When Ba(N3)Cl (No. 11) (T = 300 K) is calculated with DFT (r2SCAN), the heat-capacity-weighted anharmonic phonon linewidth as a percentage of frequency is 2.5.
We ran r2SCAN+rVV10 with HSE06 band edges on the Yb(110)/Sr3BiN(110) interface (remark: this method failed a lab check: a barrier's change between two metals on one substrate) and found that its hole barrier height is -0.10 eV.